{"formula": "Sc4NiRu", "sg": "P4/mmm", "case": "99Ru Mössbauer spectrum", "xc": "r2SCAN meta-GGA", "δIS (Ru, rel. to Ru metal) [mm/s]": 0.06, "signed quadrupole coupling constant (QCC) of Ru [mm/s]": 0.67, "Vzz(Ru) [×10²¹ V/m²]": 8.71, "Ru-site field-gradient asymmetry parameter": 0.00}
{"formula": "hexagonal Sc6IrSn2", "sg": "#189", "xc": "r2SCAN meta-GGA", "partial DOS of Sc 3d states at EF per eV and Sc atom": 0.78, "partial DOS of Ir 5d states at EF per eV and Ir atom": 0.23, "partial DOS of Sn 5s states at EF per eV and Sn atom": 0.009, "partial DOS of Sn 5p states at EF per eV and Sn atom": 0.28}
{"formula": "monoclinic KScH2As2O8", "sg": "#15", "xc": "r2SCAN + spin-orbit coupling", "r²SCAN energy gap with spin-orbit interaction [eV]": 4.93}
{"formula": "La6Al2O", "sg": "Fm-3m", "xc": "r2SCAN meta-GGA", "second-order elastic constant C11 [GPa]": 80.3, "second-order elastic constant C12 [GPa]": 22.1, "second-order elastic constant C44 [GPa]": 25.2}
{"formula": "monoclinic TlCeS2Cl", "sg": "#11", "xc": "r2SCAN meta-GGA", "r2SCAN Eg w/o SOC [eV]": 1.00}
{"formula": "monoclinic Mn2Fe", "sg": "#15", "xc": "r2SCAN meta-GGA", "largest local spin moment inside an integration sphere [μ_B]": 3.44, "total energy of the lowest non-AM ordering minus that of the lowest AM ordering [meV per magnetic atom]": -100}
{"formula": "monoclinic BiNbO4", "sg": "#15", "xc": "r2SCAN meta-GGA", "valence-band separation Ev1 − Ev2 [eV]": 0.24}
{"formula": "trigonal CrTiTaO6", "sg": "#163", "xc": "r2SCAN+U", "mh (∥ ab) [mₑ]": 6.3, "c-axis hole effective mass [mₑ]": 2.1}